Simulation summary

1. monoclinic Si$_2$COS (space group Cc, #9): WC hole mass (harmonic mean over directions) 1.324 m_e
2. orthorhombic W$_2$MoO$_9$ (space group Cmmm, #65): r2SCAN (remark: doubtful) hole mass (harmonic mean over directions) 1.843 m_e
3. tetragonal AuReO$_4$ (space group I4$_1$/a, #88), on the lattice of AgReO4: LAK (remark: doubtful) hole mass (harmonic mean over directions) 1.565 m_e
4. orthorhombic ZrHf$_3$O$_8$ (space group C222, #21): PBEsol (remark: doubtful) hole mass (harmonic mean over directions) 1.089 m_e